Computed values

We ran r2SCAN on the Zn$_{2}$Au$_{2}$LaMg (10$\bar{1}$0) surface (P$\bar{3}$m1) (7.8 Å thick film) and found that its mean distance to the closest neighbouring atom is 2.675 Å, its slab thickness d between the centres of the outermost atoms is 6.389 Å and its shortest interatomic contact is 2.493 Å.
When the (100) facet of SrMg<sub>4</sub>Ga<sub>2</sub> (Cmmm) (11.3 Å film) is calculated with HISS, the electronic density of states near the Fermi level (within about 0.2 eV) is 0.446 states/eV per atom.
When an antimony-on-silicon substitution (SbSi) (site 1 of 2) in SrCaAuSi<sub>3</sub> (Fmmm) (1 in 12) is calculated with r²SCAN+SOC, the ΔE<sub>sub</sub> is 0.46 eV.
We ran HSE06 on neutral lithium in an interstitial position (Li<sub>i</sub>) in In<sub>3</sub>GaAl<sub>3</sub>P<sub>7</sub> (Imm2) (28-atom cell) and found that its calculated largest energy gap near the Fermi level is 2.020 eV and its calculated ε(lowest unoccupied) − ε(highest occupied) is 0.000 eV.
We ran r2SCAN on a two-dimensional structure of ordered W<sub>0.5</sub>Mo<sub>0.5</sub>S<sub>0.5</sub>Se<sub>1.5</sub> (Pm) (2 layers) (remark: doubtful) and found that its IP is 5.59 eV.
We ran r2SCAN on Hf<sub>2</sub>Pt<sub>3</sub>Ni<sub>3</sub> (Pmmm) and found that its cell length a is 3.851 Å, its b-axis length is 3.894 Å, its lattice parameter c is 7.676 Å, its crystal density is 16.14 g/cc, its mean distance to the closest neighbouring atom is 2.689 Å and its average distance between Hf and its 12 nearest neighbours is 2.730 Å.
We ran r2SCAN on a bromine-on-selenium substitution (BrSe) (site 2 of 5) in Cd<sub>4</sub>Zn<sub>2</sub>Se<sub>5</sub>Te (P3m1) (1 in 15) and found that its ΔE<sub>sub</sub> is 0.96 eV.
When the (110) surface of Cs4CrTe4 (I-42m) (21.2 Å film) is calculated with HSE06 (remark: doubtful: the step to a band edge, which was taken from another method's bands, may not hold here), the electron affinity is 2.90 eV.
When the (110) facet of MnFeS<sub>3</sub> (P2<sub>1</sub>/m) (11.2 Å film) is calculated with r2SCAN (remark: doubtful), the workfunction is 4.33 eV.
In the lab, TaAl3 (I4/mmm) shows a = 3.839, c = 8.535 Å (D022). We ran r2SCAN on D022 TaAl<sub>3</sub> and found that its cell length a is 3.836 Å and its lattice parameter c is 8.505 Å.
We ran r²SCAN+SOC on the (100) facet of KPdH (Cmcm) (10.9 Å film) and found that its IP is 3.06 eV.
When a magnesium-on-indium substitution (MgIn) in InGaZnO<sub>4</sub> (R3m) (1 in 4) is calculated with PBEsol, the ΔE<sub>sub</sub> is -0.27 eV.